Simulation summary

According to DFT-HSE06, a complex of magnesium on the aluminum site and magnesium on the aluminum site (MgAl–MgAl) in aluminium nitride (charge -1, spin 1/2, about Cs symmetry, nucleus: Al with 4 N at 1.86 to 1.89 Å, 1.86 Å from the atom with the most spin, mean of 2 alike) (remark: the isotropic part lacks core polarization) has an a<sub>iso</sub>(²⁷Al) of -26.2 MHz and a b(²⁷Al) = (A<sub>∥</sub> − A<sub>iso</sub>)/2 of 0.72 MHz.

According to DD-PBE0 on HSE06 geometries, C on Al's site next to La on Al's site in alpha-Al2O3 [R-3c] (charge -2, spin 1/2, about C1 symmetry, nucleus: Al with 6 O at 1.78 to 2.05 Å, 2.8 Å from the atom with the most spin) (remark: the isotropic part lacks core polarization) has an a<sub>iso</sub>(²⁷Al) of 34.2 MHz and a b(²⁷Al) = (A<sub>∥</sub> − A<sub>iso</sub>)/2 of 2.84 MHz.